First-principles data

Task: estimate the DFT-r2SCAN result for monoclinic barium carbonate.
Answer: energy of formation -2.44 eV/atom
Measurements on BaCO3 (witherite, Pnma) find a formation enthalpy of -1213 kJ/mol (298 K).

Q: What does r2SCAN+D4 give for rhombohedral rhodium oxyhydroxide (RhO(OH)) [R3m]?
A: The energy of formation is -0.99 eV/atom.

Q: What does DFT-r2SCAN give for hexagonal ZrHf₂B₆ [P6/mmm]?
A: The energy of formation is -1.07 eV/atom.

Q: What does r2SCAN+U give for trigonal V₂GaNaCl₆ [P312]?
A: The energy of formation is -1.49 eV/atom.

Q: What does DFT-r2SCAN give for hexagonal PbMnCa [P6̄2m]?
A: The energy of formation is -0.38 eV/atom.

Task: estimate the r2SCAN+rVV10 result for 2H-barium manganite [P6₃/mmc].
Answer: energy of formation -2.69 eV/atom

Q: What does DFT-r2SCAN give for monoclinic Co₃Hg₂O₇ [Cm]?
A: The energy of formation is -0.93 eV/atom.

Task: estimate the DFT-r2SCAN result for tetragonal NbScPr₂As₂ [P4̄m2].
Answer: energy of formation -1.03 eV/atom

Q: What does DFT-r2SCAN give for hexagonal PtBaSb [P6̄m2]?
A: The energy of formation is -1.09 eV/atom.

Q: What does r2SCAN+rVV10 give for hexagonal RuBa₃Li [P6₃/mmc]?
A: The energy of formation is 0.17 eV/atom.

Task: estimate the r2SCAN+rVV10 result for monoclinic Pt₄RbSb₂ [C2/m].
Answer: energy of formation -0.37 eV/atom

Task: estimate the r2SCANh result for tetragonal Al₃NaP₂Se₂ [P4̄m2].
Answer: energy of formation -0.98 eV/atom

Task: estimate the DFT-PBE result for hexagonal ZnLi₂Ge [P6₃/mmc].
Answer: energy of formation -0.35 eV/atom

Q: What does r2SCAN+rVV10 give for tetragonal Bi₂ZnK [I4/mmm]?
A: The energy of formation is -0.22 eV/atom.

Task: estimate the DFT-r2SCAN result for tetragonal FeW₂B₂ [P4/mbm].
Answer: energy of formation -0.38 eV/atom

Q: What does DFT-PBE give for Cs4Te [Pm-3m]?
A: The energy of formation is -0.54 eV/atom.

Q: What does DFT-r2SCAN give for orthorhombic FeEu₃O₆ [Cmc2₁]?
A: The energy of formation is -2.80 eV/atom.

Task: estimate the DFT-r2SCAN result for monoclinic Ge₂SeS₃ [Pc].
Answer: energy of formation -0.37 eV/atom

Q: What does vdW-DF-cx give for monoclinic Sb₂OSe₂ [C2/m]?
A: The energy of formation is -0.61 eV/atom.

Task: estimate the DFT-r2SCAN result for monoclinic FeMn₂WB₄ [Pm].
Answer: energy of formation -0.40 eV/atom

Q: What does r2SCAN+rVV10 give for orthorhombic AuTe₂Cl [Cmcm]?
A: The energy of formation is -0.30 eV/atom.

Task: estimate the DFT-r2SCAN result for rhombohedral potassium enneachloroditungstate(III) (K₃W₂Cl₉) [R32].
Answer: energy of formation -1.51 eV/atom
In the lab, K3W2Cl9 (P63/m) shows a formation enthalpy of -2355 kJ/mol (298 K, combustion and solution calorimetry).

Q: What does DFT-r2SCAN give for rhombohedral rubidium bromate (RbBrO₃) [R3m]?
A: The energy of formation is -0.68 eV/atom.
In experiments on RbBrO3 (R3m), the formation enthalpy is -367.27 kJ/mol (298 K).

Task: estimate the r2SCAN+rVV10 result for rhombohedral thallous iodide (TlI) [R3̄].
Answer: energy of formation -0.64 eV/atom
When TlI (Cmcm) is measured, the formation enthalpy is -124 kJ/mol.

Task: estimate the r2SCAN+rVV10 result for rhombohedral Au₃Cs₃SbP [R3m].
Answer: energy of formation -0.57 eV/atom

Task: estimate the r2SCAN+rVV10 result for half-Heusler SnPtMn [F4̄3m].
Answer: energy of formation -0.54 eV/atom

Q: What does DFT-PBE give for orthorhombic CdBiSe₂Br [Pnma]?
A: The energy of formation is -0.56 eV/atom.

Task: estimate the DFT-r2SCAN result for hexagonal MoTiC₂ [P6₃/mmc] (no spin).
Answer: energy of formation -0.63 eV/atom

Task: estimate the DFT-r2SCAN result for tetragonal InNa₅O₄ [P4̄2m].
Answer: energy of formation -1.43 eV/atom

Task: estimate the DFT-PBE result for K2CoMn2S4 [C222].
Answer: energy of formation -0.82 eV/atom

Q: What does r2SCAN+rVV10 give for rhombohedral Sn₃In₃Fe₂O₇ [R3m]?
A: The energy of formation is -1.30 eV/atom.

Task: estimate the r2SCAN+rVV10 result for tetragonal SrCsAs [P4/nmm].
Answer: energy of formation -1.02 eV/atom